In-Ga-Zn oxide (amorphous, 4:2:3 metal atomic ratio), metal atom (of those within 4 Å) whose 1s level changes most at interstitial H (charge +1) | r2SCAN ΔSCF (remark: not checked against measurements; a learned potential made the glass; without the cell's charged background, about 0.2 eV higher per unit of positive charge; some sites aren't minima in HSE06; some sites include a lasting rearrangement of the glass) | In 3d BE shift vs. the defect-free film's In mean (average of 10 In sites) 0.15 eV | In 3d XPS binding-energy shift from the element's average in the defect-free film (lowest of 10 sites occupied by In) -0.42 eV | In 3d core-level shift (CLS) from the mean In 3d BE of the defect-free film, maximum across the 10 sites that are In 0.39 eV | In 3d XPS binding-energy shift from the element's average in the defect-free film (mean over the 6 sites 5-fold coordinated by O) 0.17 eV
α-cristobalite SiO2 cut along the (101) plane and hydroxylated to 4.9 Q³ Si–OH groups per nm², etch step (*CH2)2(*O)SiF + CH3F(g) → (*CH2)2SiF2 + *OCH3 (CH3F breaking the Si-O back bond; CH2 in place of two of the site's O neighbours), 1.63 nm² cell | r2SCAN+rVV10 | ΔZPE_rxn (separated reactants → product) 0.12 eV
N-site-doped GaN (P63mc, [Sb]/([Sb]+[N]) = 6.25%, N_Sb = 2.7×10²¹ cm⁻³), periodic array of neutral dopants, at the undoped r2SCAN lattice, no spin-orbit coupling | TASK on r2SCAN geometries (remark: not checked against measurements) | theoretical intrinsic band gap of the host material 2.987 eV | theoretical bandgap from the top of the filled bands to the bottom of the empty bands in the doped cell, on the sampled k-mesh 0.588 eV
gaseous Fe(CO)3(py), name: tricarbonyl(pyridine)iron | r2SCAN-D4//ωB97X-D3(BJ) (remark: not checked against measurements) | vertical ionisation energy (VIE) 7.18 eV | VEA 1.13 eV | adiabatic electron affinity (AEA) 1.51 eV | anion VDE 1.52 eV